Calculated properties

When orthorhombic AgInGeS3 in No. 63 is calculated with r²SCAN shifted to the HSE06 gap, the static refractive index n(0) is 3.00, the ε_inf is 9.03, the n(589 nm) is 3.47, the birefringence in the long-wavelength limit is 0.277, the birefringence at a wavelength of 589 nm is 0.432 and the threshold energy for direct absorption of 1 per micrometer is 1.80 eV.

When C8H6N2O3 in P21/c is calculated with r²SCAN+rVV10, the ΔHf is -0.24 eV/atom.